trigonal TiWN<sub>2</sub> (P3m1), neutral Ti antisite on the W site (Ti<sub>W</sub>) (site 1 of 2), 32-atom simulation cell, with respect to the elemental phases
functional: r²SCAN
energy of formation: -2.48 eV

AuCu3 (Pmmm), neutral Cu vacancy (next to 2 Au and 10 Cu), 32-atom cell, Au-rich
functional: MACE-MPA-0 (machine-learned potential)
energy of formation: 0.98 eV

orthorhombic CdTiO<sub>3</sub> (Pmc2<sub>1</sub>), neutral O vacancy (V<sub>O</sub>) (site 3 of 4), 40-atom simulation cell, with respect to the elemental phases
functional: LDA
remark: doubtful: it includes the strain energy of another functional's geometry
energy of formation: 4.79 eV

tetragonal Pd<sub>9</sub>Ni<sub>2</sub>Te (P4/mmm), neutral Te antisite on the Pd site (Te<sub>Pd</sub>) (site 4 of 4), 24-atom simulation cell, with respect to the elemental phases
functional: r²SCAN
remark: doubtful: the cells may be in different spin or electronic states, so their differences needn't come from the stated change
energy of formation: -0.54 eV

orthorhombic Fr<sub>4</sub>AuCl<sub>3</sub> (Cmmm), neutral Cl antisite on the Au site (Cl<sub>Au</sub>), 32-atom simulation cell, with respect to the elemental phases
functional: HSE
remark: doubtful: it includes the strain energy of another functional's geometry
energy of formation: -3.68 eV

monoclinic TiSnTaS<sub>6</sub> (Cm), neutral S vacancy (V<sub>S</sub>) (next to 1 Ta and 2 Ti), 27-atom simulation cell, with respect to the elemental phases
functional: r²SCAN
remark: doubtful: it includes the strain energy of another functional's geometry
energy of formation: 2.55 eV

tetragonal Ce<sub>2</sub>NiGa<sub>10</sub> (I4/mmm), neutral Ga vacancy (V<sub>Ga</sub>) (site 1 of 4), 26-atom simulation cell, with respect to the elemental phases
functional: PET-OMat-S (machine-learned potential)
energy of formation: 0.18 eV

orthorhombic Mg<sub>2</sub>Pt<sub>5</sub>Sb (Pbam), neutral Sb vacancy (V<sub>Sb</sub>), 32-atom simulation cell, with respect to the elemental phases
functional: MS-B86bl
remark: doubtful: it includes the strain energy of another functional's geometry
energy of formation: 2.15 eV

orthorhombic Ga<sub>2</sub>Se<sub>3</sub>, neutral Se self-interstitial (Se<sub>i</sub>), selenium-rich, 45 atoms/cell
functional: r²SCAN
energy of formation: 1.62 eV

triclinic CdSnSe<sub>2</sub> (P-1), neutral Cd antisite on the Sn site (Cd<sub>Sn</sub>) (site 2 of 2), 24-atom simulation cell, with respect to the elemental phases
functional: rev-vdW-DF2
remark: doubtful: it includes the strain energy of another functional's geometry
energy of formation: -0.20 eV

filled β-Mn-type Mo<sub>3</sub>Ni<sub>2</sub>N, neutral H interstitial (H<sub>i</sub>), 24-atom simulation cell, with respect to the elemental phases
functional: HSE
remark: doubtful: it includes the strain energy of another functional's geometry
energy of formation: -0.01 eV

TiTaCo2Al4 (Pmm2), neutral Ti vacancy, 32-atom cell, from the pure elements
functional: optB86b-vdW
remark: doubtful: it includes the strain energy of another functional's geometry
energy of formation: 3.27 eV